r2SCAN run on diamond cubic Si in Fd-3m, B on Si's site next to interstitial O, charge -1, C1 but nearly Cs symmetry, local vibrational mode: the highest of 5, an asymmetric Si-O-Si stretch finished: kinetic energy distribution (KED) fraction for the O atom in the defect = 0.81, squared amplitude of the normalized mass-weighted eigenvector on a Si atom 1.61 Å from the defect O = 0.11, squared amplitude of the normalized mass-weighted eigenvector on a Si atom 1.62 Å from the defect O = 0.09, tilt of the defect O atom's oscillation direction away from ⟨111⟩ = 4 °
r2SCAN run on polar orthorhombic HfO2 in No. 29, Al_{Hf}–H_{i} complex, charge -2, C1 symmetry, local vibrational mode: the 3rd highest of 3 finished: kinetic energy distribution (KED) fraction for the H atom in the defect = 0.94, mode kinetic energy fraction on O at 2.27 Å from the defect's H = 0.03
r2SCAN run on β-Si3N4 in P63/m, Mg on Si's site next to Mg on Si's site, charge -2, C1 symmetry, local vibrational mode: the highest of 2 found about its light atoms, mostly of atoms other than the defect's Mg (remark: the defect has a further local mode, which wasn't calculated; further local modes may be missing) finished: mode kinetic energy fraction on N at 1.92 Å from the defect's Mg = 0.70, modal KE fraction (nearby Si, higher value of 2) = 0.09, modal KE fraction (nearby Si, lower value of 2) = 0.07
r2SCAN run on corundum (Al2O3), C_{Al}–C_{Al} complex, charge -4, C1 symmetry, local vibrational mode: the highest of 5, shared by the defect's C and C finished: proportion of the vibrational mode's kinetic energy carried by the other atom of the defect's C pair = 0.48, fraction of the mode's kinetic energy on one of the two C atoms of the defect = 0.47, mode kinetic energy fraction on O at 1.31 Å from the defect's C = 0.03, angle between the c axis and the displacement of the other of the two C atoms in the defect = 66 °
r2SCAN run on InGaZnO4 in P2/m, Si on Ga's site next to Si on Ga's site, Ga and Zn ordered in rows, charge +2, Ci but nearly C2h symmetry, local vibrational mode: the highest of 8 finished: fractional contribution to the mode's kinetic energy from the larger contributor of 2 oxygen atoms 1.62 Å from the defect's silicon = 0.28, KE(O)/KE(mode) for O at 1.62 Å from defect Si (lower ratio of 2 such atoms) = 0.28, fraction of the mode's kinetic energy on one of the two Si atoms of the defect = 0.20, proportion of the vibrational mode's kinetic energy carried by the other atom of the defect's Si pair = 0.19
r2SCAN run on alpha-quartz SiO2 in P3221, B on Si's site next to interstitial K, charge 0, C1 symmetry, local vibrational mode: the highest of 2, in a phonon gap (remark: the structure may be metastable in r2SCAN) finished: kinetic energy distribution (KED) fraction for the B atom in the defect = 0.36, modal KE fraction (nearby Si, higher value of 2) = 0.16, mode kinetic energy fraction on O at 1.43 Å from the defect's B = 0.09, modal KE fraction (nearby Si, lower value of 2) = 0.08, fractional contribution to the mode kinetic energy from an O atom in the neighbourhood of the defect = 0.07, mode kinetic energy fraction on O at 1.44 Å from the defect's B = 0.04
r2SCAN run on 4H-SiC in No. 186, Ti_{Si}–H_{i} complex, 4H polytype, charge +1, Cs symmetry, local vibrational mode: the 2nd highest of 2, in a phonon gap finished: squared amplitude of the normalized mass-weighted eigenvector on a C atom 1.08 Å from the defect H = 0.35, kinetic energy distribution (KED) fraction for the H atom in the defect = 0.22, fractional contribution to the mode kinetic energy from a Si atom in the neighbourhood of the defect = 0.07, tilt of the defect H atom's oscillation direction away from the c-axis = 68 °
r2SCAN run on wurtzite GaN in P63mc, Ge on Ga's site next to Li on Ga's site, charge -1, Cs symmetry, local vibrational mode: the 8th highest of 8, in a phonon gap finished: kinetic energy distribution (KED) fraction for the Li atom in the defect = 0.32, mode kinetic energy fraction on N at 2.02 Å from the defect's Li = 0.19, fractional contribution to the mode's kinetic energy from the larger contributor of 2 nitrogen atoms 2.01 Å from the defect's lithium = 0.08, fractional contribution to the mode kinetic energy from a Ga atom in the neighbourhood of the defect = 0.07, KE(N)/KE(mode) for N at 2.01 Å from defect Li (lower ratio of 2 such atoms) = 0.05, tilt of the defect Li atom's oscillation direction away from the c-axis = 24 °
r2SCAN run on zinc-blende SiGe in F-43m, interstitial Si, an ordered alloy, charge 0, C1 symmetry, local vibrational mode: the highest of 4 finished: kinetic energy distribution (KED) fraction for the Si atom in the defect = 0.49, proportion of the vibrational mode's kinetic energy localised on the silicon neighbour with the greater share among the 2 at 2.35 Å from the defect's silicon = 0.30, E_kin(atom)/E_kin(mode) for Si at 2.35 Å from the defect Si (smaller ratio of 2 such atoms) = 0.15, tilt of the defect Si atom's oscillation direction away from ⟨110⟩ = 13 °